* Al2TeS4 in I4/m: r2SCAN meta-GGA magnetic moment 0.0 Bohr magnetons per atom
* Sn$_{2}$Rb$_{2}$O$_{3}$ in R$\bar{3}$m, No. 166: r2SCAN meta-GGA magnetic moment 0.0 Bohr magnetons per atom